NiSi₂Yb (Cmcm, No. 63) was studied in r2SCAN meta-GGA, where its Yb RMS displacement per axis at 0 K equals 0.033 Å, its Ni RMS displacement per axis at 0 K equals 0.041 Å and its Si RMS displacement per axis at 0 K equals 0.049 Å. Within r2SCAN meta-GGA, rhombohedral Ni₃Se₂ is found to have a Ni RMS displacement per axis at 0 K of 0.042 Å and a Se RMS displacement per axis at 0 K of 0.037 Å.